Calculated properties

Formula  Symmetry  Functional  Formation enthalpy [eV per atom]
NpSbTe  P4/nmm  PBEsol  -0.4